First-principles data

Hf(NEtMe)4 adsorbed on Ge(100)-(2×1), with one OH and one H on each dimer, and every OH on the same side of the row, molecular adsorbate, areal density 0.39 nm⁻² by HSE06-D3//r2SCAN+rVV10 (remark: not checked against measurements; at best metastable, as a reacted form is lower in r2SCAN+rVV10) => binding energy to the surface (negative if bound) -1.28 eV